{"compound": "BiZnLiS4", "space_group": "I-4", "system": "under 0.5 GPa pressure", "method": "r2SCAN", "computed band gap [eV]": 0.89}
{"compound": "PbAs2CSe5", "space_group": "P3m1", "method": "HSE06", "computed band gap [eV]": 0.37}
{"compound": "MoSSe", "system": "2D sheet", "method": "GFN1-xTB (tight binding)", "mean in-plane Young's modulus of the sheet [N/m]": 36.01}
{"compound": "NiPtFe", "space_group": "P3m1", "system": "(0001) in-plane biaxial strain of +1%", "method": "PET-OMat-S (machine-learned potential)", "volume [Å³/atom]": 13.2}
{"compound": "MoVTaO8", "space_group": "P1", "system": "80% unlike-species pairs, P1 ordering", "method": "r2SCAN", "remark": "doubtful: the cells may differ in a second way, such as a distortion that only some of them made, so their differences needn't come from the stated change", "computed band gap [eV]": 1.72}
{"compound": "B2NP", "space_group": "Cm", "system": "uniaxial [001] strain of +2.4%, laterally clamped", "method": "SevenNet-0+D3(BJ) (machine-learned potential)", "energy relative to the unstrained cell [meV/atom]": 5.792, "uniaxial stress, positive in tension [GPa]": 8.438}
{"compound": "Co9WTa2", "space_group": "R3m", "method": "EAM (force field)", "shear modulus (Hill average) [GPa]": 47.89, "Young's modulus (Hill average) [GPa]": 133.6, "elastic constant C11 [GPa]": 285.3, "elastic constant C12 [GPa]": 225.7, "elastic constant C13 [GPa]": 139.0, "elastic constant C33 [GPa]": 336.0}
{"compound": "gallium telluride", "system": "2D sheet", "method": "LDA", "mean electron mass [m_e]": 0.26}
{"compound": "Hg2Zn4SeSTe4", "space_group": "C2", "system": "cell parameters taken from Cd4Hg2SeSTe4", "method": "revTPSS", "remark": "doubtful: the gap is so narrow that the bands may be crossed or inverted", "computed band gap [eV]": 0.11}
{"compound": "HgCdSSe", "space_group": "P3m1", "system": "(0001) in-plane biaxial strain of -1%", "method": "LDA", "volume [Å³/atom]": 25.7}
{"compound": "GaEuMg", "space_group": "Pnma", "method": "PBE+U", "net moment [μB/atom]": 2.45}
{"compound": "AlBN2", "space_group": "Amm2", "method": "HSE06", "computed band gap [eV]": 3.84}